Simulation summary

Task: estimate the r2SCAN on r2SCAN+rVV10 geometries result for a surface Zr atom (bonded to 6 O, and to N of the adsorbate; 1.3 Å below the adsorbate-free surface's top heavy atom) beside the adsorbed product of the step O-H* + O-Zr(NMe2)3* → (O)2Zr(NMe2)2* + HNMe2 (earlier: Zr(NMe2)4 binds at O-H and loses NMe2 as HNMe2) on surface-hydroxylated m-ZrO2(-111) (4.5 OH_br/nm²) (0.75 nm⁻² coverage) (remark: the product may have lower forms).
Answer: Bader charge of Zr (ground state) 2.62 e and Bader charge of Zr (with the core hole, counting its charge) 2.65 e

Task: estimate the BEEF-vdW on rev-vdW-DF2 geometries result for an ordered monolayer of the phosphonic acid C12H27O3P (R-PO(OH)2 → RPO3H* + ½ H2, R = dodecyl) on bare Al(111) surface (coverage 4.15 molecules nm⁻², 2 per surface cell) (remark: not checked against measurements; a thicker slab binds a little more weakly).
Answer: reaction energy per molecule (from the uncoated surface and the gas, negative if favourable) -2.97 eV